Calculated properties

According to CCSD(T)//ωB97X-D3(BJ), the gas-phase protolysis Ti(CH3)Cl3 + (CH3)2NNH2 → Ti(CH3N(CH3)NH)(CH3)Cl2 + HCl (remark: the same calculation in ωB97M-V missed its lab check on transition metals' reaction enthalpies) has a ΔH_r(T = 298 K) of 4.7 kJ/mol.